- InAlPAs (space group P3m1), under biaxial strain of +2.4% in the (0001) plane, other dimensions fixed: HSE06@PBE calculated minimum direct energy gap 1.682 eV
- zinc-blende ZnO, P = 1.5 GPa: GW (G₀W₀@PBE) calculated minimum direct energy gap 1.845 eV; vs lab value: ZnO (zinc blende, F-43m) at ambient pressure: band gap = 3.27 eV
- 3C-carborundum (space group F-43m), -1% [001] uniaxial strain: LDA calculated minimum direct energy gap 4.542 eV; vs lab value: unstrained SiC (3C, F-43m): smallest direct gap = 5.8 eV (X5v-X1c critical point transition, assigned with band calculation, reflectivity)
- K2PtC2 (space group P-3m1): GW (G₀W₀@LDA) calculated minimum direct energy gap 1.431 eV